Within r2SCAN+rVV10, the band of the symmetric Ru-B stretch of B bonded to three Ru (one mode per cell) at the reacting site after the step BH3 → BH2* + H* on bare Ru(0001) (1.0 nm² cell) (remark: not checked against measurements; the product may have lower forms) is found to have an IR intensity per cell with the field normal to the surface of 0.0 km/mol.
The band of the umbrella of CH3 bonded to Mo and Si (mixed with the antisymmetric deformation of CH3 bonded to Mo and Si; 3 modes per cell) at the reacting site before the step Cl* + SiMe3* → SiMe3Cl (earlier: SiMe3Cl dissociates at its bond to Cl) on bare Mo(110) surface (1.1 nm² supercell) was studied in r2SCAN+rVV10 (remark: such values missed their lab check in r2SCAN+rVV10), where its mean harmonic wavenumber weighted by IR intensity equals 1335 cm⁻¹ and its vibrational wavenumber in the harmonic approximation with hydrogen exchanged for deuterium equals 987 cm⁻¹.
Within r2SCAN on HSE06 geometries, an Y_Hf-B_Si pair in zircon-type hafnium silicate (charge -1, spin 1/2, about Cs symmetry, nucleus: O with 1 Si at 1.63 Å and 2 Hf at 2.12 to 2.24 Å, 4.56 Å from the atom with the most spin, mean of 2 alike) (remark: in a test radical the isotropic part was over 25% off the all-electron value) is found to have a Fermi contact hyperfine coupling a_iso of ¹⁷O of -3.44 MHz and a ¹⁷O dipolar hyperfine coupling T (A∥ = a_iso + 2T) of -3.14 MHz.
Within B3LYP-D4/C-PCM, the first transition state in the aqueous oxidation of the Si-Si bond of SiH(OSiH3)2-SiH3 (a cluster model of silicon's native oxide) by ClO⁻ (3 further explicit waters, etchant at 1 mol/L, multistep oxidation; at this point: Si-O forms) is found to have an internuclear distance of the scissile Si–Si bond to the leaving group of 2.338 Å, a magnitude of the imaginary wavenumber of 35 cm⁻¹, a silicon–oxygen separation along the forming bond of 2.410 Å and an angle between the forming bond and the leaving-group bond of 80 deg.
Within ωB97M-V//ωB97X-D3(BJ), the gas-phase oxidative addition of H₂O to Pt(CH₃)₂(CO)₂ to form PtH(CH₃)₂(OH)(CO)₂ is found to have a transmission coefficient κ (Eckart tunneling, highest TS, 100 °C) of 3.7, a transmission coefficient κ (Eckart tunneling, highest TS, 200 °C) of 2.1, a transmission coefficient κ (Eckart tunneling, highest TS, 300 °C) of 1.6 and a transmission coefficient κ (Eckart tunneling, highest TS, 400 °C) of 1.4.
A hydroxyl's O at an O vacancy holding two H (charge +2) in non-crystalline Ga-Zn oxide of metal composition Ga:Zn = 1:1 was studied in HSE06 ΔSCF on r2SCAN geometries (remark: a learned potential made the glass; some sites include a lasting rearrangement of the glass), where its intersite spread in the chemical shift of the O 1s photoelectron binding energy (1σ, 8 sites) equals 0.29 eV.
Within transition-state theory on r2SCAN+rVV10, the etch step (*Si)GeF3 → *SiF + GeF2(g) (GeF2 leaving) on Si(111):H (1 H per top Si) (1.15 nm² supercell) (remark: this method missed its lab check on barriers) is found to have a common logarithm of the barrier-crossing rate coefficient in s⁻¹ at 25 °C of -6.0, a common logarithm of the barrier-crossing rate coefficient in s⁻¹ at 250 °C of 2.2 and a common logarithm of the barrier-crossing rate coefficient in s⁻¹ at 600 °C of 6.6.
Within HSE06, Sc on Hf's site next to interstitial H in monoclinic HfO2 [P21/c] (charge +1, spin 1/2, about C1 symmetry, nucleus: Hf with 7 O at 2.02 to 2.26 Å, 2.15 Å from the atom with the most spin) (remark: the isotropic part lacks core polarization) is found to have an A_iso(¹⁷⁷Hf) of -19.5 MHz and a dipolar ¹⁷⁷Hf hyperfine coupling constant T (A∥ = a_iso + 2T) of -0.74 MHz.
Within PBEsol, a 4-atom Bi cluster on θ-TaN(0001) with a full layer of NH in the sites of the next N (lowest-energy flat-lying configuration) (remark: an idealized termination) is found to have a smallest Bi-Bi separation within the cluster of 2.93 Å, a shortest adsorbate–H(surface) distance of 2.73 Å, a net Bader charge of the cluster of -0.23 e, a cluster-projected net spin moment, Hirshfeld scheme of 0.0 μ_B and a metal–support adhesion energy of the whole cluster, with the free cluster held in its adsorbed shape (positive if bound) of 0.69 eV.
a (0001) slab in vacuum with 6 cation layers cleaved from bulk wurtzite ZnO (space group P6_3mc) ((2×2) surface cell of 36 Å², Cl⁻ added to the positive face and H⁺ to the negative face, 4 of each) was studied in r2SCAN on r2SCAN+rVV10 geometries (remark: not checked against measurements; some molecules are loosely bound and turn easily; sensitive to the arrangement of H), where its E_vac(P+ face) − E_vac(P− face) equals 3.17 eV.
a single aluminum adatom supported on monolayer PtSe₂ in the 1T phase was studied in r2SCAN+rVV10 (remark: may depend on the cell and k-mesh), where its shortest distance to an Se atom at the transition state of the lowest-barrier hop equals 2.66 Å, its transition-state height above the clean surface's topmost atom, for the lowest-barrier hop equals 1.90 Å, its Bader charge at the saddle point of the lowest-barrier hop equals 0.82 e and its abs(ms) of the adatom from Hirshfeld partitioning, saddle point of the lowest-barrier hop equals 0.11 μ_B.
monoclinic HfO₂, space group P21/c, with Ti substituted on 12.5% of the cation sublattice (polar-phase (111) in-plane lattice, ε∥ = +2%, this phase in its lowest-energy epitaxial orientation, single quasirandom Hf₂₈Ti₄O₆₄ supercell) was studied in LDA (remark: not checked against measurements), where its relative energy (polar Pca2_1 film = 0) equals -22.6 meV per formula unit.
Within B2GP-PLYP-D3(BJ)//ωB97X-D3(BJ), the gas-phase ion-pair formation e⁻ + MgCp(SiMe3) → Mg(SiMe3)⁺ + Cp⁻ + e⁻ (remark: not checked against measurements) is found to have a 0 K thermochemical limit for the reaction of 7.52 eV.
A Fe_Ge center in argutite (germanium dioxide) (charge -1, spin 5/2, about D2h symmetry, nucleus: Ge with 6 O at 1.83 to 1.92 Å, 3.44 Å from the atom with the most spin, mean of 4 alike) was studied in PBEsol on HSE06 geometries, where its ⁷³Ge quadrupolar coupling constant equals 25.0 MHz and its spin density integrated over the atom's Voronoi cell equals 0.004 electrons.
A surface Cu atom (bonded to 9 Cu, and to As of the adsorbate; 0.1 Å above the adsorbate-free surface's top heavy atom) beside intact adsorbed AsH2(tBu) on pristine Cu(111) (θ = 1.14 nm⁻²) was studied in PBEsol ΔSCF on r2SCAN+rVV10 geometries (remark: its lab check passed, but had no case like this), where its Cu 2p3/2 binding energy (referenced to the Fermi level, calibrated to one measured line) equals 933.02 eV and its Cu 2p3/2 core-level shift with respect to the substrate line equals 0.21 eV.
Within r2SCAN, vacancy-mediated migration of zirconium in ditantalum nitride [P3̄1m, #162] (substituting for Ta, as a complex with a vacant Ta site) is found to have a Bader charge on Zr in the most stable configuration of 1.44 e, a magnetic moment of Zr in the lowest-energy state of 0 μ_B, a relaxation volume Ω_rel of the lowest-energy state of -0.8 Å^3 and a shortest Zr-N distance in the lowest-energy state of 2.21 Å.
A Zn atom (bonded to 4 O; 2.86 Å from the defect) at interstitial H (charge +1; as a hydroxyl; nearest metals Zn at 2.4 Å, Zn at 2.5 Å, Zn at 2.6 Å, Zn at 2.8 Å and Zn at 2.8 Å) in non-crystalline Ga-Zn oxide of metal composition Ga:Zn = 1:5 was studied in r2SCAN (remark: not checked against measurements; a learned potential made the glass; without the cell's charged background, about 0.2 eV higher per unit of positive charge; with the core hole its sign may differ), where its initial-state zinc 1s core-electron binding energy minus its mean value in the film without defects equals -0.13 eV and its ΔEB(Zn 1s, initial state) with respect to the same site in the defect-free cell equals 0.17 eV.
Ge self-diffusion in bulk diamond-cubic Ge (q = 0 e) was studied in DD-PBE0 (remark: not checked against measurements), where its Qd, including any defect formation equals 2.86 eV.
Vacancy-mediated migration of germanium in titanium carbide [Fm3̄m, #225] (substitutional on the C site, paired with a C vacancy, chemical potentials limited by the elemental phases or spontaneous vacancy formation, competing compounds neglected) was studied in r2SCAN (remark: this method missed its lab check; diffusion in real samples may be far faster), where its diffusion activation energy at the equilibrium vacancy concentration under Ti-rich conditions equals 2.55 eV and its diffusion activation energy at the equilibrium vacancy concentration under C-rich conditions equals 3.36 eV.
the Si-rich antiphase boundary on (0 0 1) with displacement vector 1/3[0 0 1] in C11b WSi2 was studied in PBEsol + Landauer transport (remark: the same calculation in r2SCAN missed its lab check on pure metals' clean boundaries; sensitive to the cell, as the crystal has few channels), where its RA product equals 2.20 fΩ m², its average reflection probability R equals 24.8 % and its ballistic Landauer conductance per unit area equals 0.1129 ×10¹⁵ S/m².
Within ωB97M-V/C-PCM//B3LYP-D4, the aqueous cleavage of the Si-N bond of Si(OSi(OH)3)(OH)2-NHSiH3 (a cluster model of nitride with silica on it) by two HF (3 further explicit waters, etchant at 1 mol/L, its parts already together, associative path) (remark: this method missed its lab check; the change with temperature is unreliable; ωB97M-V's Si-N barriers are far below those from measured etch rates) is found to have a log10 of the reaction rate per bond in 1/s from the Eyring equation at 80 °C with the preassociated etchant complex at 1 M of 6.6.
An O atom (bonded to 4 In at 2.14 to 2.41 Å) in amorphous In₂O₃ (quenched sample no. 6, free of defects) was studied in LAK on r2SCAN geometries (remark: such values missed their lab check; a learned potential made the glass), where its nuclear quadrupole coupling constant C_Q of ¹⁷O equals -3.65 MHz.
Within r2SCAN+rVV10, zinc blende ZnO with Y on 8.33% of the cation sites and compensating vacancies on 4.17% of the cation sites (stress-free, one quasi-random Zn42Y4O48 cell) (remark: not checked against measurements) is found to have a relative energy (wurtzite phase = 0) of 7.4 meV per formula unit.
the clean Nb(110) surface after uptake of 19.6 H atoms/nm² (surface unit cell of 0.92 nm²) was studied in r2SCAN+rVV10, where its Q_Bader (mean) of added H bound to 3 Nb equals -0.58 e and its mean bonded H-Nb interatomic distance, added H attached to 3 Nb equals 2.025 Å.
Within HSE06 on r2SCAN geometries, Fe substituting for Al at the As core of a 30° Shockley partial in aluminum arsenide [F4̄3m, #216] (Burgers vector 1/6⟨112⟩, line along ⟨110⟩, glide plane (111), core structure: glide set, with its core atoms paired along the line, one defect per 16.1 Å of line) (remark: the same calculation in r2SCAN missed its lab check in Si) is found to have a defect–dislocation binding energy for q = 0, positive for attraction of 0.06 eV.
Within r2SCAN+rVV10, the reaction Hf-O + NH3 → Hf-NH2 + H-O of one molecule with one Hf-O bond in a-Hf₂Si₂O₅N₂ (at one 2.24 Å bond picked for a low transition state, with the attacked Hf bonded to 6 O, and the leaving O to 1 Si and 2 Hf at angles of 98° and 142° to the bond, at the transition state) (remark: a learned potential made the glass; other bonds change too) is found to have a Bader atomic charge Q of the attacked hafnium centre of 2.60 e, a q_Bader(leaving O) of -1.49 e, a q_Bader(N of the molecule) of -1.51 e and a transferred-H Bader charge of 0.60 e.
C on Si's site next to Mg on Si's site in 4H-SiC [P63mc] (4H polytype, charge +1, Cs symmetry) was studied in r2SCAN (remark: the ground state's spin is unsure), where its length of the defect's shortest C-C bond equals 1.427 Å and its total spin magnetic moment equals 3 μ_B.
Within r2SCAN+rVV10, the reaction Pb (adatom) + Si (top layer) → Pb (top layer) + Si (adatom) (incorporation of an adatom) on clean Si(001)-(2×1) under +3.0% biaxial strain (surface cell area 2.51 nm²) is found to have an average Pb-surface bond length for an adsorbed Pb atom of 2.92 Å and a mean length of the bonds between lead in the uppermost layer and neighbouring host atoms of 2.80 Å.
An O vacancy (charge +1) in amorphous mixed oxide of indium, gallium and zinc in the atomic proportions 2:3:1 was studied in LAK on r2SCAN geometries (remark: not checked against measurements; a learned potential made the glass; such forms are almost never the stable ones; some sites may ionize in a larger cell; some sites aren't minima in HSE06), where its standard deviation σ of the entire electron paramagnetic resonance spectrum due to indium, gallium and hydrogen hyperfine splittings, mean of 28 sites equals 220.3 mT, its narrowest overall EPR linewidth (standard deviation) from In, Ga and H hyperfine interactions across 28 sites equals 9.0 mT, its second-moment width √M2 of the whole EPR spectrum from In, Ga and H hyperfine couplings (highest of 28 sites) equals 709.8 mT and its 1σ spread among 28 sites in the standard deviation of the whole electron spin resonance pattern due to indium, gallium and hydrogen hyperfine splittings equals 204.6 mT.
Within r2SCAN on r2SCAN+rVV10 geometries, a C atom (in C5H13O2Si; bonded to 2 H, C and Si) of reacted Si(nPr)(OMe)3 (split into C5H13O2Si (on W) and CH3O (on W)) on bare W(110) (coverage 0.67 per nm²) (remark: other products may be lower) is found to have a C Bader charge (ground state) of -0.71 e, a net Bader charge of the core-ionized carbon atom, core-hole charge included of -1.34 e and a ΔN_Bader of the adsorbate (core-hole state minus ground state, overestimates charge transfer) of 0.58.
An O atom (bonded to 4 In; 3.90 Å from the defect) at an O vacancy with one H 3.6 Å away (charge -1; as H on metal; the missing O was bonded to 3 In and 1 Ga; the metals nearest to the vacant site are Zn at 1.5 Å, Ga at 1.6 Å, In at 2.5 Å, Zn at 2.8 Å and Zn at 3.5 Å) in amorphous mixed oxide of indium, gallium and zinc in the atomic proportions 3:1:2 was studied in r2SCAN (remark: such values missed their lab check; a learned potential made the glass; it may ionize in a larger cell; metals trap two of the electrons, and in HSE06 such forms are almost never as stable as charge +1), where its nuclear quadrupole coupling constant C_Q of ¹⁷O equals 4.85 MHz and its asymmetry ηQ of the quadrupole coupling tensor equals 0.54.
Within r2SCAN, a Ga atom (neighbours O at 1.79, 1.81, 1.84 and 1.88 Å; nearest metal Ga at 2.71 Å) in non-crystalline Ga-Zn oxide of metal composition Ga:Zn = 5:1 (quenched sample no. 8, free of defects) (remark: not checked against measurements; a learned potential made the glass) is found to have an initial-state gallium 1s core-electron binding energy minus its mean value in the film without defects of -0.34 eV.